Simulation summary

Task: estimate the harmonic transition-state theory on RPBE//rev-vdW-DF2 result for the dissociation of adsorbed Al(CH3)ClF into adsorbed Al(CH3)Cl and F on the Al/Ir-terminated IrAl(110) surface.
Answer: log10 of the forward rate constant in s⁻¹ (200 °C) 3.3, log10 of the forward rate constant in s⁻¹ (300 °C) 5.2, log10 of the forward rate constant in s⁻¹ (400 °C) 6.6, log10 of the backward rate constant in s⁻¹ (300 °C, per site at unit coverages) 9.8 and log10 of the reaction probability per collision from the gas (300 °C) -3.1